{"compound": "Ta6Si5", "space_group": "Ibam", "method": "r²SCAN", "compression modulus [GPa]": 217}